Computed values

Formula; Symmetry; Method; Remark; Result; experiment
Ag3O4P; P-43n; hybrid DFT (HSE06); -; theoretical E_g 1.78 eV; -
rock-salt FNa; -; PBE+D3; -; "maximum phonon frequency at Γ with the non-analytical term correction 409 cm-1; ω_LO(Γ) 409 cm-1"; zone-centre LO phonon = 434 cm⁻¹
BBr3O7Pb7; C2/c; DFT-PBE; it relaxed far from the starting structure; "a 16.930 Å; unit cell dimension b 9.060 Å; lattice parameter c 22.043 Å; β 97.95 deg"; -
orthorhombic GeSe; -; rev-vdW-DF2; -; ΔH_f -0.25 eV per atom; formation enthalpy = -50.3 kJ/mol (298.15 K, fluorine combustion calorimetry)